First-principles data

Crystal; Case; Functional; Remark; Result
clean ruthenium (0001) surface; "reaction Ru(tmm)(CO)3 → Ru(tmm)(CO)2* + CO* (Ru(tmm)(CO)3 = tricarbonyl(trimethylenemethane)ruthenium) at a full inhibitor layer of p-toluidine (bound by toluidine → C7H8N* + ½ H2; 1.9 per nm²), less one molecule per cell,, cell footprint 1.57 nm²"; r²SCAN+rVV10; an unconfirmed saddle; atoms-in-molecules (AIM) charge of the reacting C atom at the transition state 0.75 e
bare W(110); "reaction MoO2(acac)2 → C10H13MoO6* + H* (by C-H scission; MoO2(acac)2 = bis(acetylacetonato)dioxomolybdenum) at a full inhibitor layer of aniline (bound by aniline → C6H6N* + ½ H2; 2.7 per nm²), 1.48 nm² cell"; r²SCAN+rVV10; -; "atoms-in-molecules (AIM) charge of the reacting C atom at the transition state -0.11 e; atoms-in-molecules (AIM) charge of the reacting H atom at the transition state -0.17 e"